surface reaction N(CH3)2(ads) + NH3(ads) → HN(CH3)2(ads) + NH2(ads) on Mo(110) by r2SCAN+rVV10//rev-vdW-DF2 (remark: not checked against measurements) → reaction energy with each species adsorbed separately -0.08 eV
Si(100)-(2×1), with one F on each dimer atom, etch step (*Ge)2SiF2 → the surface without it + SiF2(g) (SiF2 leaving; once the site has reacted with 1 F2; Ge in place of two of the site's Si neighbours), 1.18 nm² cell by r2SCAN+rVV10 (remark: not checked against measurements) → ΔE to the adsorbed final state, prior to desorption 2.43 eV
the reaction CH2C(CH)CH2O* + O* → CH2C(C)CH2O* + OH* on Ru(10-15) by optB88-vdW//rev-vdW-DF2 (remark: not checked against measurements) → reaction energy with each species adsorbed separately -0.36 eV
reaction Ti(NH3)CpCl3* → Ti(NH3)CpCl2* + Cl* on N/Ti-terminated TiN(100) by optB88-vdW//rev-vdW-DF2 (remark: this method puts whole depositions too far uphill) → reaction energy with each species adsorbed separately 0.05 eV
hydroxylated monoclinic ZrO2(-111), with 4.5 bridging OH per nm², reaction O-H* + BCl3 → O-BCl2* + HCl (first ligand exchange), 1.33 nm² cell by rev-vdW-DF2//r2SCAN+rVV10 (remark: not checked against measurements; other bonds change too) → net reaction energy including product desorption, from separated reactants to separated products -2.16 eV, reaction energy to the adsorbed product state, referenced to the separated reactants, before desorption -2.65 eV, energy cost of desorbing the gaseous product from the surface 0.49 eV
the reaction MoON* → MoO* + N* on Mo/N-terminated β-Mo2N(001) by optB88-vdW//rev-vdW-DF2 (remark: this method puts whole depositions too far uphill) → reaction energy with each species adsorbed separately 0.31 eV
reaction NbCp2* → Nb(Cp)* + (Cp)* on Si-terminated NbSi2(10-12) by RPBE//rev-vdW-DF2 (remark: this method puts whole depositions too far uphill) → reaction energy with each species adsorbed separately -1.47 eV
carbon-depositing step CCC* → C2* + C* on aluminum-terminated RuAl(100) by RPBE//rev-vdW-DF2 (remark: not checked against measurements) → reaction energy with each species adsorbed separately 0.09 eV
reaction Pt(MeCp)(CH3)2* → Pt(MeCp)(CH3)* + CH3* on Pt(111) by rev-vdW-DF2 (remark: this method puts whole depositions too far uphill) → reaction energy with each species adsorbed separately -0.27 eV
NH2/OH/NH-terminated a-Si2N2O (1.7, 3.4 and 3.4 groups/nm², respectively), etch step (*NH)2(*O)Si(OH) + HF(g) → (*NH)2SiF(OH) + *OH (HF breaking the Si-O back bond, with a neighbouring group of the surface as the proton's relay), at the silicon atom that originally has 1.62 and 1.66 Å Si-O bonds and 1.70 and 1.73 Å Si-N bonds, losing the 1.66 Å bond, 1.18 nm² per cell by RPBE//r2SCAN+rVV10 (remark: not checked against measurements; its edge-sharing tetrahedra may be unusually reactive; one patch of a glass that a learned potential made; one site of one small amorphous model; the surface is metastable, as it has a lower form) → energy of reaction (infinitely separated reactants to product) -0.28 eV
CH3CCHCCH* dissociation to CH2CCHCCH* + H* on the CoAl(110) surface exposing both Al and Co by r2SCAN+rVV10//rev-vdW-DF2 (remark: not checked against measurements; the slab's lower magnetic state isn't used) → reaction energy with each species adsorbed separately -0.46 eV
Ge(001)-(2×1), bare except at the reaction site, reaction PH2* → PH* + H* (decomposition of an adsorbed fragment; the group's H moves to a surface Ge atom that is two bonds from its site, and its P atom bonds to a surface Ge atom that is two bonds from its site) at the two atoms of one dimer (Ge-PH2 and Ge-H), lateral cell area of 2.56 nm² by rev-vdW-DF2//r2SCAN+rVV10 (remark: not checked against measurements; a bare dimer is flat rather than buckled in some state) → reaction energy 0.72 eV, ΔE to the best-site product found 0.04 eV
otherwise H-terminated 4H-SiC(0001) with bilayer steps, reaction PH2* → PH* + H* (decomposition of an adsorbed fragment; the group's H moves to a surface C atom that is two bonds from its site) at two neighbouring atoms of a step's edge (C-PH2 and bare C), lateral cell area of 2.62 nm² by RPBE//r2SCAN+rVV10 (remark: not checked against measurements) → reaction energy -1.04 eV
reaction RhCp(CO)2* + O* → RhCp(CO)* + CO2* on Rh(111) by r2SCAN+rVV10//rev-vdW-DF2 (remark: this method puts whole depositions too far uphill; the slab's lower magnetic state isn't used) → reaction energy with each species adsorbed separately 0.37 eV
cleavage of adsorbed SiH2N(C(CH3)(NCH3))(CH3) into surface-bound N,N'-dimethylacetamidinate and SiH2 on the silicon-terminated (011) face of IrSi (axes chosen so that b < a < c), Me-amd: N,N'-dimethylacetamidinate by r2SCAN+rVV10//rev-vdW-DF2 (remark: not checked against measurements) → reaction energy with each species adsorbed separately -0.06 eV
pristine C54-TiSi2(001), reaction Hf(NMe2)4 → C8H23HfN4* + H* (by C-H scission; Hf(NMe2)4 = tetrakis(dimethylamido)hafnium) at a full inhibitor layer of butanal (bound by butanal → C4H7O* + H*; 3.8 per nm²), slab cell with a surface area of 1.57 nm² by r2SCAN+rVV10 (remark: not checked against measurements; a product has no bond to the surface, and might desorb; the inhibitors move aside, over an unknown barrier; the slab has a lower form) → energy of the adsorbed products relative to the separated reactants 0.06 eV
the reaction CH3CH2CH2C* → CH3CH2CHC* + H* on Al/Ir-terminated IrAl(110) by rev-vdW-DF2 (remark: not checked against measurements) → reaction energy with each species adsorbed separately -0.15 eV
splitting of chemisorbed SiH2Br into adsorbed SiH2 and a bromine adatom on Si-terminated MoSi2(112) with the tetragonal structure by rev-vdW-DF2 (remark: not checked against measurements) → reaction energy with each species adsorbed separately -0.48 eV
elementary step *SiF2I → *SiF2 + *I on the Ni/Si-terminated (010) facet of NiSi in the cell setting with b < a < c by RPBE//rev-vdW-DF2 (remark: not checked against measurements) → reaction energy with each species adsorbed separately -0.51 eV
scission of surface-bound Al(CH3)F into surface-bound AlF and CH3 on the Al/Ni termination of NiAl(110) by rev-vdW-DF2 (remark: this method puts whole depositions too far uphill) → reaction energy with each species adsorbed separately 0.75 eV
dissociation of adsorbed CHCHCHC into CCHCHC* and H* on Al-terminated θ-CuAl2(001) by optB88-vdW//rev-vdW-DF2 (remark: not checked against measurements) → reaction energy with each species adsorbed separately 0.43 eV
hydrogen-passivated Si0.5Ge0.5(100)-2×1 surface with a single H bonded to every dimer atom, etch step (*Si)Si(OH)3 + H2O(g) → *SiH + Si(OH)4(g) (H2O breaking the last Si-Si back bond; once the site has reacted with 2 H2O), on the Si atom starting with three Si–O bonds (1.63, 1.64, 1.65 Å) and one Si–Si bond (2.36 Å), rupture of the 2.36 Å bond, 1.22 nm² per cell by HSE06-D3(BJ)//r2SCAN+rVV10 (remark: not checked against measurements; may include the relief of strain in an etched pit; one random arrangement of the alloy) → reaction energy ΔE_r (free reactants → free products) -0.93 eV, E(adsorbed products) − E(separated reactants) -1.42 eV, energy required to desorb the volatile reaction product 0.49 eV
H transfer from HCOOH* to Me-amd* to form HMe-amd* and HCOO* on Ir(111), HMe-amd: N,N'-dimethylacetamidine, Me-amd: N,N'-dimethylacetamidinate by r2SCAN+rVV10//rev-vdW-DF2 (remark: not checked against measurements) → reaction energy with each species adsorbed separately -0.61 eV
hydroxylated anatase TiO2 (001) surface, 4.7 terminal OH nm⁻², etch step *Ti + *OH + HF(g) + H2O(g) → *Ti-F + H2O(g) + H2O(g) (HF turning OH into H2O, with H2O as the proton's relay), A = 1.28 nm² per surface cell by HSE06-D3(BJ)//r2SCAN+rVV10 (remark: not checked against measurements; other bonds change too) → reaction energy ΔE = E(separated products) − E(separated reactants) -0.38 eV, reaction energy to the adsorbed products, referenced to the separated reactants, excluding desorption -1.27 eV, desorption energy (E_des) of both product molecules 0.89 eV